Calculated properties

Q: What does HSE06 give for a Ta-for-vanadium substitution (site 1 of 3) in V3NbO10 in Pm (16.7% Ta)?
A: The unit-cell parameter a is 4.141 angstrom, the lattice constant b is 3.655 angstrom, the c is 12.02 angstrom, the average distance from the impurity site to the 5 nearest atoms is 1.942 angstrom and the change in average atomic volume is -1.110 %.

Q: What does r²SCAN give for a neutral Y-on-Te antisite (site 1 of 2) in Y8SiBi3Te4 in R-3m (32-atom cell)?
A: The DOS within ~0.4 eV of EF is 0.456 states/eV per atom.

Task: estimate the EV93 result for a (101) slab of Rh4IrNb5 in P4/mmm (5.6 Å film).
Answer: E_vac − EF 3.5 eV

Task: estimate the LDA result for AlCuNiCo in F-43m (remark: doubtful: it includes the strain energy of another functional's geometry).
Answer: formation enthalpy -0.3 eV per atom